Crystal; Space group; System; Theory; Remark; Surface energy γ [J/m^2]; experiment
tetragonal yttrium indium nitride (YInN2); I4_1/amd; (001) slab, 9.4 Å film; MACE-MPA-0 (machine-learned potential); -; 0.9; -
orthorhombic Fe5Ni intermetallic; Cmmm; (010) slab, 18.1 Å film; MEAM (force field); -; 2.3; -
trigonal zinc silicon nitride (ZnSiN2); P3m1; (11-20) slab, 9.2 Å film; PET-MAD-S 1.6 (machine-learned potential); -; 1.2; -
tetragonal WGeSi; I4mm; (110) slab, 9.2 Å film; SevenNet-0 (machine-learned potential); -; 0.9; -
cubic tantalum(IV) carbide; -; (110) slab, 11.1 Å film; DFT (LDA); doubtful: it includes the strain energy of another functional's geometry; 3.8; TaC (phase not stated): mean surface energy = 1.29 J/m² (1373 K)
ramsdellite manganese(IV) oxide; -; (100) slab, 13.6 Å film; MACE-MPA-0 (machine-learned potential); not the ground state; 0.9; -
hexagonal dipalladium silicide (Pd2Si); P-62m; (10-10) slab, 22.4 Å film; SevenNet-0 (machine-learned potential); -; 1.0; -
hexagonal RuIr intermetallic; P-6m2; (11-20) slab, 8.1 Å film; PET-MAD-S 1.6 (machine-learned potential); -; 3.3; -
cubic ScAgCdAl intermetallic; F-43m; (110) slab, 7.0 Å film; SevenNet-0 (machine-learned potential); -; 0.9; -
monoclinic hafnium zirconate (HfZrO4); P2_1/c; (010) slab, 4.8 Å film; DFT (LDA); doubtful: it includes the strain energy of another functional's geometry; 1.5; -
stumpflite (PtSb); -; (10-10) slab, 7.3 Å film; PET-OMAD-S (machine-learned potential); -; 0.7; -
orthorhombic Ir2Co3 intermetallic; Immm; (001) slab, 12.9 Å film; BLYP; doubtful: it includes the strain energy of another functional's geometry; 2.2; -
B2 ScRu; -; (110) slab, 9.1 Å film; DFT-r2SCAN; doubtful: it includes the strain energy of another functional's geometry; 2.0; -
trigonal magnesium cadmium sulfide (MgCdS2); P3m1; (11-20) slab, 8.2 Å film; DFT-PBEsol; -; 0.5; -
tetragonal silicon(IV) sulfide; -; (110) slab, 7.6 Å film; DFT-PBEsol; -; 0.7; -
orthorhombic platinum palladium germanide (PtPdGe2); Pmn2_1; (010) slab, 17.4 Å film; PET-OMat-S (machine-learned potential); -; 1.2; -
rhombohedral InGaPAs; R3m; (11-20) slab, 4.1 Å film; DFT (LDA); doubtful: it includes the strain energy of another functional's geometry; 0.7; -
trigonal gallium vanadium carbide (GaVC2); P3m1; (11-20) slab, 8.4 Å film; DFT-PBE; doubtful: it includes the strain energy of another functional's geometry; 1.3; -
rhombohedral magnesium zinc sulfide (Mg2Zn3S5); R3m; (11-20) slab, 7.7 Å film; PET-MAD-S 1.6 (machine-learned potential); -; 0.6; -
monoclinic NbW2SiGe5; Cm; (010) slab, 7.0 Å film; PET-OMat-S (machine-learned potential); -; 1.5; -
tetragonal Ga3N2As; I-4m2; (100) slab, 5.3 Å film; PBE+D3(BJ); doubtful: it includes the strain energy of another functional's geometry; 1.2; -
LaSi2NbO8; I-4m2; (100) surface, 10.3 Å film; DFT-PBE; doubtful: it includes the strain energy of another functional's geometry; 0.3; -
rhombohedral GaAlAsSb; R3m; (11-20) slab, 6.3 Å film; DFT-PBE; -; 0.6; -
L12 Mg3Sn; -; (111) slab, 5.1 Å film; WC; doubtful: it includes the strain energy of another functional's geometry; 0.7; -